GW (G0W0 from PBE) predicts that Ca₃SiSe [P3m1, trigonal] has a calculated band gap of 1.64 eV.

LAK gives TaGaCl₈ [P2, monoclinic] (on the lattice of InTaCl8) a calculated band gap of 3.19 eV.

PBE+D3(BJ) predicts that K2SrH2Br2 [P4/mmm] (on the lattice of K2CaH2Br2) has a calculated band gap of 2.84 eV.

HSE06@PBE predicts that SiO2 [P1] (+1% biaxial strain in the (001) plane) has a calculated band gap of 7.46 eV. In the lab, unstrained SiO2 (amorphous) shows a band gap of 8.9 eV (approximate).

r2SCAN+SOC predicts that lead bromide [Pnma, orthorhombic] (on the lattice of PbCl2) has a calculated band gap of 2.92 eV.

PBEsol+D3(BJ) gives Cd2I3Cl [R-3m] (+0.8% biaxial strain in the (0001) plane) a calculated band gap of 1.82 eV.

PBE predicts that tantalum pentoxide [I4/mmm, tetragonal] (at 5 GPa) has a calculated band gap of 1.79 eV. Experiment gives Ta2O5 (phase not stated) at ambient pressure a band gap of 4.0 eV (approximate).

PBEsol predicts that Ge₅SiN₈ [R-3m, rhombohedral] (+1% biaxial strain in the (0001) plane) has a calculated band gap of 2.11 eV.